First-principles data

ordered Ta0.5Nb0.5W (space group Pmmm) ((001) plane strained biaxially by +3%) was studied in PBEsol, where its electronic DOS in a window of about ±0.2 eV centered on the Fermi energy equals 0.673 states/eV per atom, its avg. Fermi velocity v_F equals 6.755 10⁵ m/s, its strain energy equals 27.11 meV per atom and its mean in-plane stress σ_∥ (positive = tensile) equals 9.157 GPa.

Mn2MoN (space group P-6m2) was studied in r2SCAN, where its electronic DOS in a window of about ±0.2 eV centered on the Fermi energy equals 0.737 states/eV per atom, its avg. Fermi velocity v_F equals 2.701 10⁵ m/s, its near-E_F spin polarization equals -11.39 % and its largest on-site spin moment equals 2.077 μB.

Ta7V (space group Pmmm) (biaxially strained by +1.6% in the (100) plane, cell otherwise fixed) was studied in r2SCAN, where its electronic DOS in a window of about ±0.2 eV centered on the Fermi energy equals 1.364 states/eV per atom and its mean in-plane stress σ_∥ (positive = tensile) equals 6.538 GPa.

Nb4GaC2 (space group R-3m) (+1% axial strain in the [11-20] direction) was studied in PBEsol, where its electronic DOS in a window of about ±0.2 eV centered on the Fermi energy equals 0.412 states/eV per atom, its strain energy equals 1.274 meV per atom and its uniaxial stress (tension positive) equals 2.868 GPa.

Cu8Ga (space group I4/mmm) was studied in HSEsol, where its electronic DOS in a window of about ±0.2 eV centered on the Fermi energy equals 0.240 states/eV per atom.

Within GAM, CaCuF6 (space group R-3) (remark: doubtful: the average over energy may be far from the value at the Fermi level itself, and can even change the other way) is found to have an electronic DOS in a window of about ±0.2 eV centered on the Fermi energy of 0.655 states/eV per atom.

Within WC, VCuAl (space group P4/nmm) ((100) plane strained biaxially by -0.5%) is found to have an electronic DOS in a window of about ±0.2 eV centered on the Fermi energy of 0.556 states/eV per atom.

Fe4CoAl2 (space group R-3m) (at 6 GPa) was studied in PBEsol (remark: doubtful: the average over energy may be far from the value at the Fermi level itself, and can even change the other way), where its electronic DOS in a window of about ±0.2 eV centered on the Fermi energy equals 0.829 states/eV per atom.